RPA@r²SCAN run on C1 O2 [Fm-3m] finished: energy relative to the Pa-3 structure = 3797 meV/atom
HSE06 hybrid DFT run on Ga [Im-3m] (remark: doubtful: it includes the strain energy of another functional's geometry) finished: energy relative to the Pa-3 structure = -16.54 meV/atom